DFT results

Within r2SCAN, MoPd4 (I4/m) (+3% biaxial strain in the (001) plane) is found to have a wavenumber of the lowest-lying optical phonon at the Brillouin zone centre (negative if imaginary) of 132.1 cm^-1.

Within AM05, orthorhombic PdNiCa (Imma) (remark: doubtful: it includes the strain energy of another functional's geometry) is found to have an E_f of -0.40 eV per atom.